Q: What does optB88-vdW//rev-vdW-DF2 give for the reaction Ir(EtCp)(cod)* + O* → Ir(cyclo[CCH2CH2CHCHCH2CH2CH])(EtCp)* + OH* on Ir(211) (cod: 1,5-cyclooctadiene) (remark: the same calculation in rev-vdW-DF2 missed its lab check; an adsorbate's ring lies on the surface, and has nearly left its metal; the barrier may be far too high, as the path may not begin at the reactant's lowest pose)?
A: The activation barrier from reactants adsorbed at infinite separation is 1.12 eV.

Task: estimate the LAK on r2SCAN geometries result for heavily Be-doped InAlP₂ (P-4m2) with 6.25% substitution on the In sublattice (6.8×10²⁰ cm⁻³) (ordered alloy, periodic array of neutral dopants, at the undoped r2SCAN lattice, no spin-orbit coupling) (remark: the same calculation in HSE06 missed its lab check).
Answer: optical effective mass of holes m*_opt 0.706 mₑ and intraband plasma frequency 1.15 eV

Task: estimate the r2SCAN+rVV10 on r2SCAN geometries result for one impact of a neutral 50 eV Ar atom on α-cristobalite SiO2(101) with 4.9 single silanols per nm² (incident along the normal, aimed at a point 0.1 Å from the highest Si atom, on a line that passes 0.87 Å from O at the top and 1.68 Å from H 0.1 Å above the top, slab at 0 K) (remark: not checked against measurements; a longer run might end differently; one trajectory, not a mean).
Answer: total-energy difference, final state (relaxed slab, departed species at rest) minus initial state (undisturbed slab, free projectile) 6.84 eV

Task: estimate the transition-state theory on rev-vdW-DF2//r2SCAN+rVV10 result for the etch step *Ga + *AsH2 + HBr(g) → *Ga-Br + AsH3(g) (HBr turning AsH2 into AsH3, with its Br going to Ga; once the site has reacted with 2 HBr) on clean (110) facet of In₀.₅Ga₀.₅As (1.46 nm² cell) (remark: not checked against measurements; a lower path may exist; the alloy is an ordered stand-in).
Answer: log10 reaction rate (s⁻¹ per free site, from gas, 1 Torr, 250 °C) 4.2, log10 reaction rate (s⁻¹ per free site, from gas, 1 Torr, 600 °C) 3.8, common logarithm of the barrier-crossing rate coefficient in s⁻¹ from the beginning of the reaction path at 25 °C 3.4, common logarithm of the barrier-crossing rate coefficient in s⁻¹ from the beginning of the reaction path at 250 °C 7.6 and common logarithm of the barrier-crossing rate coefficient in s⁻¹ from the beginning of the reaction path at 600 °C 9.9